Simulation summary

At the GGA-PBEsol level, ZnGeCSe (I212121) (+4.5% biaxial strain in the (100) plane) shows a volume of 17.2 Å3/atom. At the r²SCAN level, GeSi2 (P3m1) shows a calculated energy band gap of 0.77 eV. According to optB88-vdW, NbNi9Al2 (P4/mmm) has a volume of 11.7 Å3/atom. At the GGA-PBEsol level, an isolated sheet of HfVS3Se (remark: doubtful) shows an E_f of -1.18 eV atom⁻¹. At the rVV10 level, Sn4C9Si3 (P3m1) ((0001) in-plane biaxial strain of +2.4%) shows a near-Fermi-level density of states (DOS, window half-width ≈ 0.4 eV) of 0.157 states/eV per atom, an E(ε) − E(0) of 14.76 meV atom⁻¹ and an average in-plane stress (tensile positive) of 6.972 GPa. According to GGA-PBEsol, BaPbHfZrO6 (Pmmm) (remark: doubtful) has a conduction-band effective mass of 0.63 mₑ. At the r²SCAN level, ordered Mo0.5W0.5C (P3m1) shows an E_f of 0.39 eV atom⁻¹. According to PBE+D3(BJ), CuBiSe2 (P3m1) has an E_f of -0.05 eV atom⁻¹. In the lab, CuBiSe2 (phase not stated) shows a formation enthalpy of -105.9 kJ/mol (298 K, EMF).